DFT results

* Al0.25Ga0.75N capped with Si3N4 on its polar surfaces, N dangling bond (backed by two Si and one Ga) (charge 0; spin moment 1 μB; 1.3 Å into the amorphous Si3N4 from the interface at the metal face (0001) of Al0.25Ga0.75N; nearest its centre are N at 0.0 Å, Si at 1.7 Å and Si at 1.8 Å) in a stack: PBEsol on HSE06 geometries (remark: atoms' shifts narrowly missed their lab check; one small model of the interface; the carrier is trapped on other atoms nearby) N 1s ΔBE due to the defect (initial state, single atom, r = 0.0 Å from the defect centre) -1.38 eV, Si 2p ΔBE due to the defect (initial state, single atom, r = 1.7 Å from the defect centre) -0.56 eV, Si 2p ΔBE due to the defect (initial state, single atom, r = 1.8 Å from the defect centre) -0.85 eV, Ga 2p ΔBE due to the defect (initial state, single atom, r = 2.0 Å from the defect centre) -0.48 eV, N 1s ΔBE due to the defect (initial state, single atom, r = 2.6 Å from the defect centre) 0.27 eV, N 1s ΔBE due to the defect (initial state, single atom, r = 2.8 Å from the defect centre) 0.28 eV